First-principles data

With LDA, we obtain for anatase TiO2 with 2 Al for Ti and 1 O vacancy in 12 formula units (lowest arrangement found, stress-free) (remark: the same calculation in r2SCAN+rVV10 missed its lab check; these methods wrongly put other TiO2 phases below rutile) an E − E_rutile of -40.9 meV per formula unit. With HSE06 on r2SCAN+rVV10 geometries, we obtain for α-PbO2-type TiO2 with 2 Mg for Ti and 4 Ta for Ti in 12 formula units (lowest arrangement found, stress-free) (remark: the same calculation in r2SCAN+rVV10 missed its lab check; these methods wrongly put other TiO2 phases below rutile; the α-PbO2-type cell's phonons weren't tested) an E − E_rutile of -3.1 meV per formula unit. Calculations on Mg-doped α-PbO2-type TiO2 (1 Mg_Ti + 1 V_O per 8 f.u.) (minimum-energy configuration among those examined, at zero applied stress) with PBEsol (remark: the same calculation in r2SCAN+rVV10 missed its lab check; these methods wrongly put other TiO2 phases below rutile; the α-PbO2-type cell's phonons weren't tested) yield an E − E_rutile of 7.4 meV per formula unit. With PBEsol, we obtain for the 8-formula-unit anatase TiO2 cell containing 2 Sc_Ti and 1 oxygen vacancy (V_O) (minimum-energy configuration among those examined, at zero applied stress) (remark: the same calculation in r2SCAN+rVV10 missed its lab check; the anatase cell is probably only metastable; the anatase cell is partly reconstructed; these methods wrongly put other TiO2 phases below rutile) an E − E_rutile of -40.7 meV per formula unit. Calculations on the α-PbO2-type polymorph of TiO2 with 1 Al-for-Ti and 1 F-for-O substitutions in 8 f.u. (minimum-energy configuration among those examined, at zero applied stress) with LDA (remark: the same calculation in r2SCAN+rVV10 missed its lab check; these methods wrongly put other TiO2 phases below rutile; the α-PbO2-type cell's phonons weren't tested) yield an E − E_rutile of -14.3 meV per formula unit. With HSE06 on r2SCAN+rVV10 geometries, we obtain for the anatase polymorph of TiO2 with substitution of 1 Ti by Y and 1 O by Cl in every 8 formula units (minimum-energy configuration among those examined, at zero applied stress) (remark: the same calculation in r2SCAN+rVV10 missed its lab check; these methods wrongly put other TiO2 phases below rutile) an E − E_rutile of 70.7 meV per formula unit. Calculations on brookite TiO2:Bi (2 Bi_Ti + 1 V_O per 16 f.u.) (minimum-energy configuration among those examined, at zero applied stress) with HSE06 on r2SCAN+rVV10 geometries (remark: the same calculation in r2SCAN+rVV10 missed its lab check; the rutile cell can't hold a distortion that may lower it; these methods wrongly put other TiO2 phases below rutile; the brookite cell's phonons weren't tested) yield an E − E_rutile of -76.3 meV per formula unit. With r2SCAN+rVV10, we obtain for anatase TiO2 with 2 Al for Ti and 2 Cl for O in 8 formula units (lowest arrangement found, stress-free) (remark: this method missed its lab check; these methods wrongly put other TiO2 phases below rutile) an E − E_rutile of 22.7 meV per formula unit. Calculations on the anatase polymorph of TiO2 with substitution of 2 Ti by Y and 2 O by Cl in every 8 formula units (minimum-energy configuration among those examined, at zero applied stress) with LDA (remark: the same calculation in r2SCAN+rVV10 missed its lab check; functionals give different forms of the anatase cell; these methods wrongly put other TiO2 phases below rutile) yield an E − E_rutile of 22.0 meV per formula unit. With PBEsol, we obtain for the α-PbO2-type polymorph of TiO2 with 1 Be-for-Ti and 2 F-for-O substitutions in 16 f.u. (minimum-energy configuration among those examined, at zero applied stress) (remark: the same calculation in r2SCAN+rVV10 missed its lab check; the rutile cell is partly reconstructed; the rutile cell can't hold a distortion that may lower it; the α-PbO2-type cell is partly reconstructed; these methods wrongly put other TiO2 phases below rutile; the α-PbO2-type cell's phonons weren't tested) an E − E_rutile of -4.8 meV per formula unit. Calculations on TiO2 (anatase, 8 f.u. cell, 4 Ce in place of Ti) (one quasi-random structure, cell and atomic positions fully optimized) with PBEsol (remark: the same calculation in r2SCAN+rVV10 missed its lab check; the rutile cell is partly reconstructed; the anatase cell is probably only metastable; the anatase cell is partly reconstructed; these methods wrongly put other TiO2 phases below rutile) yield an E − E_rutile of 17.3 meV per formula unit. Calculations on Hf-doped brookite TiO2 (2 Hf on Ti sites per 8 f.u.) (one quasi-random structure, cell and atomic positions fully optimized) with LDA (remark: the same calculation in r2SCAN+rVV10 missed its lab check; these methods wrongly put other TiO2 phases below rutile; the brookite cell's phonons weren't tested) yield an E − E_rutile of -38.9 meV per formula unit. With r2SCAN+rVV10, we obtain for anatase TiO2 with 2 Y for Ti and 1 W for Ti in 8 formula units (lowest arrangement found, stress-free) (remark: this method missed its lab check; the anatase cell is partly reconstructed; these methods wrongly put other TiO2 phases below rutile) an E − E_rutile of -82.3 meV per formula unit. Calculations on α-PbO2-type TiO2 with 1 Pb and 2 Ta both substituting for Ti per 8 formula units (minimum-energy configuration among those examined, at zero applied stress) with HSE06 on r2SCAN+rVV10 geometries (remark: the same calculation in r2SCAN+rVV10 missed its lab check; the α-PbO2-type cell is partly reconstructed; these methods wrongly put other TiO2 phases below rutile; the α-PbO2-type cell's phonons weren't tested) yield an E − E_rutile of -43.2 meV per formula unit. Calculations on anatase-phase TiO2 in which 1 Ga and 1 Sb replace Ti atoms in a cell of 8 formula units (minimum-energy configuration among those examined, at zero applied stress) with PBEsol (remark: the same calculation in r2SCAN+rVV10 missed its lab check; these methods wrongly put other TiO2 phases below rutile) yield an E − E_rutile of 5.9 meV per formula unit. With r2SCAN+rVV10, we obtain for the α-PbO2-type polymorph of TiO2 with 1 Nd-for-Ti and 1 F-for-O substitutions in 8 f.u. (minimum-energy configuration among those examined, at zero applied stress) (remark: this method missed its lab check; the rutile cell is partly reconstructed; the α-PbO2-type cell is partly reconstructed; these methods wrongly put other TiO2 phases below rutile; the α-PbO2-type cell's phonons weren't tested) an E − E_rutile of -57.4 meV per formula unit.